Computed values

| formula | case | method | remark | nuclear quadrupole coupling constant C_Q of ²H [MHz] | quadrupolar asymmetry |
|---|---|---|---|---|---|
| InGaZnO₄ (amorphous) | H atom (neighbours Ga at 1.55 Å (which has 3 O); nearest O at 2.72 and 2.81 Å) at interstitial H (charge -1; as H on metal; nearest metals Ga at 1.6 Å, Zn at 2.9 Å, Ga at 3.2 Å, In at 3.2 Å and Ga at 3.3 Å) | r²SCAN | such values missed their lab check, which had only other elements; a learned potential made the glass; usually not the lowest form at this charge | 0.077 | 0.04 |